First-principles data

crystal & space group & method & remark & density of states within about 0.4 eV of the Fermi energy [states/eV per atom] \\
\hline
Hf$_{2}$ZrV$_{2}$S$_{10}$ & R3m & GGA-PBEsol & doubtful: the average over energy may be far from the value at the Fermi level itself, and can even change the other way & 0.385 \\